DFT results

PBEsol run on Y3Ru2Au (space group P4/mmm), Cd substituting for Au, 1 in 4 finished: electronic DOS in a window of about ±0.4 eV centered on the Fermi energy = 0.522 states/eV per atom